Simulation summary

With GGA-PBEsol, we obtain for rhombohedral GaInPSb in R3m, rhombohedral ((0001) plane strained biaxially by -0.75%) an energy relative to the unstrained cell of 1.318 meV/atom and a mean in-plane stress, positive in tension of -0.996 GPa.
Calculations on La4BiSb3 in Pm-3m (-2.25% uniaxial strain along [001]) with r2SCAN meta-GGA yield an energy relative to the unstrained cell of 7.854 meV/atom and a uniaxial stress, positive in tension of -3.272 GPa.
With PET-OMAD-S (machine-learned potential), we obtain for monoclinic C8Si7Sn in Pm, monoclinic ((001) plane strained biaxially by +0.75%) an energy relative to the unstrained cell of 1.949 meV/atom and a mean in-plane stress, positive in tension of 3.742 GPa.
Calculations on RuNi6Al in P4/mmm (-0.8% uniaxial strain along [110]) with SevenNet-0 (machine-learned potential) yield an energy relative to the unstrained cell of 0.277 meV/atom and a uniaxial stress, positive in tension of -0.959 GPa.
Calculations on tetragonal Ge4Si3Sn in P-4m2, tetragonal (-0.8% uniaxial strain parallel to [001]) with GGA-PBE yield an energy relative to the unstrained cell of 0.426 meV/atom and a uniaxial stress, positive in tension of -0.714 GPa.
With DFT-LDA, we obtain for orthorhombic In5P2Sb3 in Imm2, orthorhombic (+1% uniaxial strain parallel to [010]) an energy relative to the unstrained cell of 0.657 meV/atom and a uniaxial stress, positive in tension of 0.698 GPa.
With vdW-DF, we obtain for trigonal Hg2STe in P3m1, trigonal ((0001) plane strained biaxially by +1%) an energy relative to the unstrained cell of 1.198 meV/atom and a mean in-plane stress, positive in tension of 0.587 GPa.
Calculations on orthorhombic IrO4Rh in Cmmm, orthorhombic (shear strain of +3.38% between the [100] and [001] directions) with PET-OMat-S (machine-learned potential) yield an energy relative to the unstrained cell of 4.354 meV/atom and a shear stress of 3.832 GPa.